{"formula": "double perovskite AgCs2F6In", "xc": "HSE06, with r2SCAN's spin-orbit correction", "calculated band gap in the cell [eV]": 4.04}
{"formula": "ordered Mg0.75Zn0.25Te", "sg": "P-43m", "xc": "HSE06, with r2SCAN's spin-orbit correction", "calculated band gap in the cell [eV]": 2.56}
{"formula": "GePtZr", "sg": "F-43m", "xc": "HSE06, with r2SCAN's spin-orbit correction", "calculated band gap in the cell [eV]": 1.43}
{"formula": "AgCs2NbS4", "sg": "Fddd", "xc": "HSE06, with r2SCAN's spin-orbit correction", "calculated band gap in the cell [eV]": 3.17}
{"formula": "Bi2HgO5", "sg": "Pbca", "xc": "HSE06, with r2SCAN's spin-orbit correction", "calculated band gap in the cell [eV]": 1.27}
{"formula": "InSe3Y", "sg": "R3m", "xc": "HSE06, with r2SCAN's spin-orbit correction", "calculated band gap in the cell [eV]": 1.35}
{"formula": "BLiSi", "sg": "P63mc", "case": "light: 638, lifetime: 1, gap: HSE06, bands: semilocal", "xc": "HSE06, without spin-orbit coupling", "calculated band gap in the cell [eV]": 1.30}
{"formula": "Sc2Se2Te", "sg": "Fddd", "case": "light: lamp, lifetime: 1, gap: HSE06, bands: semilocal", "xc": "HSE06, with r2SCAN's spin-orbit correction", "calculated band gap in the cell [eV]": 0.71}
{"formula": "Ca2CuP3Zn2", "sg": "P63/mmc", "xc": "HSE06, without spin-orbit coupling", "calculated band gap in the cell [eV]": 0.87}
{"formula": "Bi3IIn2Se7", "sg": "Pnma", "case": "light: 638, lifetime: 1, gap: HSE06, bands: semilocal, shift: 0.39", "xc": "HSE06, with r2SCAN's spin-orbit correction and a shift set by hand", "remark": "with an input set by hand", "calculated band gap in the cell [eV]": 1.80}
{"formula": "CuGaTeS", "sg": "Cc", "xc": "HSE06, with r2SCAN's spin-orbit correction", "calculated band gap in the cell [eV]": 1.65}
{"formula": "defect chalcopyrite CdGa2S4", "sg": "I-4", "xc": "HSE06, with r2SCAN's spin-orbit correction", "calculated band gap in the cell [eV]": 3.28, "expt.": "band gap = 3.44 eV (defect chalcopyrite, 298 K)"}
{"formula": "2H-MoS2", "sg": "P63/mmc", "xc": "HSE06, with r2SCAN's spin-orbit correction", "calculated band gap in the cell [eV]": 1.43}
{"formula": "AlSbTeZn", "sg": "R3m", "xc": "HSE06, with r2SCAN's spin-orbit correction", "calculated band gap in the cell [eV]": 1.83}
{"formula": "stannite CuInSe4Zn2", "xc": "HSE06, with r2SCAN's spin-orbit correction", "calculated band gap in the cell [eV]": 1.42}
{"formula": "BaCu2Te2", "sg": "Pnma", "xc": "HSE06, with r2SCAN's spin-orbit correction", "calculated band gap in the cell [eV]": 1.05}
{"formula": "Te4TlY", "sg": "P4/nbm", "case": "light: 638, lifetime: 1, gap: G0W0, bands: semilocal", "xc": "G0W0@r2SCAN, with r2SCAN's spin-orbit correction", "calculated band gap in the cell [eV]": 0.66}
{"formula": "BaP2Si", "sg": "I-42d", "case": "light: 638, lifetime: 1, gap: HSE06, bands: semilocal", "xc": "HSE06, with r2SCAN's spin-orbit correction", "calculated band gap in the cell [eV]": 1.52}
{"formula": "Ga3S6Y", "sg": "R-3", "xc": "HSE06, with r2SCAN's spin-orbit correction", "calculated band gap in the cell [eV]": 2.23}
{"formula": "ordered Ge0.75Si0.25", "sg": "P-4m2", "xc": "HSE06, with r2SCAN's spin-orbit correction", "calculated band gap in the cell [eV]": 0.84}
{"formula": "NaNbS6", "sg": "Cc", "xc": "HSE06, with r2SCAN's spin-orbit correction", "calculated band gap in the cell [eV]": 2.47}
{"formula": "O10Sn4Ti", "sg": "P-1", "xc": "HSE06, with r2SCAN's spin-orbit correction", "calculated band gap in the cell [eV]": 3.70}
{"formula": "AsErOZn", "sg": "P4/nmm", "xc": "HSE06, without spin-orbit coupling", "remark": "4f levels left out", "calculated band gap in the cell [eV]": 1.74}
{"formula": "Mg2Si2AsP3", "sg": "C2", "xc": "HSE06, with r2SCAN's spin-orbit correction", "calculated band gap in the cell [eV]": 1.92}